Simulation summary

According to r²SCAN, strontium cerium oxide (space group R3c, No. 161) has a modulus of elasticity in shear of 49 GPa and a Young's modulus E of 129 GPa.
According to r²SCAN, MgSc2S3 (space group P-3m1, No. 164) has a modulus of elasticity in shear of 53 GPa and a Young's modulus E of 135 GPa.
According to GGA-PBEsol, AcHgTl (space group P6_3mc, No. 186) has a modulus of elasticity in shear of 29 GPa and a Young's modulus E of 74 GPa.
At the r2SCAN+rVV10 level, LiLuTeS (space group P3m1, No. 156) shows a modulus of elasticity in shear of 18 GPa and a Young's modulus E of 47 GPa.
At the r²SCAN level, Ba2Ir3O8 (space group C2/m, No. 12) shows a modulus of elasticity in shear of 34 GPa and a Young's modulus E of 94 GPa.
At the r2SCAN+rVV10 level, Cs2AgNbTe4 (space group Fddd, No. 70) shows a modulus of elasticity in shear of 5 GPa and a Young's modulus E of 14 GPa.
At the r²SCAN level, Hf8C5 (space group R-3m, No. 166) shows a modulus of elasticity in shear of 115 GPa and a Young's modulus E of 284 GPa.
According to r²SCAN, BaSr2(PO4)2 (space group R3m, No. 160) has a modulus of elasticity in shear of 35 GPa and a Young's modulus E of 93 GPa.
According to r²SCAN, Pd2Al (space group Pnma, No. 62) has a modulus of elasticity in shear of 58 GPa and a Young's modulus E of 156 GPa.
According to r2SCAN+rVV10, MgPdAl (space group Imma, No. 74) has a modulus of elasticity in shear of 64 GPa and a Young's modulus E of 160 GPa.
According to r²SCAN, Cu2SnSe2S (space group Cc) has a modulus of elasticity in shear of 26 GPa and a Young's modulus E of 70 GPa.
According to r²SCAN, cubic strontium zirconium trioxide (space group Pm-3m, No. 221) has a modulus of elasticity in shear of 98 GPa and a Young's modulus E of 245 GPa. Measurements on SrZrO3 (perovskite, Pnma) find a Young's modulus of 169.5 GPa (ceramic, pressureless sintered, nanoindentation).
According to GGA-PBEsol, ScTiO (space group P4/nmm, No. 129) has a modulus of elasticity in shear of 86 GPa and a Young's modulus E of 218 GPa.
According to GGA-PBEsol, Zr3Co4Ge2Si2 (space group Immm) has a modulus of elasticity in shear of 107 GPa and a Young's modulus E of 269 GPa.
At the r2SCAN+rVV10 level, RbBiTe2 (space group R-3m, No. 166) shows a modulus of elasticity in shear of 17 GPa and a Young's modulus E of 42 GPa.
According to r²SCAN, Mg8In (space group C2/m, No. 12) has a modulus of elasticity in shear of 21 GPa and a Young's modulus E of 55 GPa.
According to r²SCAN, CeIrGe3 (space group I4mm, No. 107) has a modulus of elasticity in shear of 52 GPa and a Young's modulus E of 134 GPa.
At the r²SCAN level, Li13Ag3 (space group Pm-3m, No. 221) shows a modulus of elasticity in shear of 7 GPa and a Young's modulus E of 19 GPa.
According to r²SCAN, AgZnGaS3 (space group Cm, No. 8) has a modulus of elasticity in shear of 26 GPa and a Young's modulus E of 70 GPa.
At the r2SCAN+rVV10 level, Sr2ScNbO6 (space group P21/c) shows a modulus of elasticity in shear of 89 GPa and a Young's modulus E of 227 GPa.
At the r²SCAN level, pyrite-type GeN2 shows a modulus of elasticity in shear of 250 GPa and a Young's modulus E of 574 GPa.
According to r²SCAN, Ce4MgN5 (space group I4/mmm, No. 139) has a modulus of elasticity in shear of 77 GPa and a Young's modulus E of 194 GPa.
At the r²SCAN level, Hf3Zr2N4 (space group C2/m, No. 12) shows a modulus of elasticity in shear of 125 GPa and a Young's modulus E of 317 GPa.
According to r²SCAN, Sc4Pd2In5 (space group P2/m, No. 10) has a modulus of elasticity in shear of 38 GPa and a Young's modulus E of 99 GPa.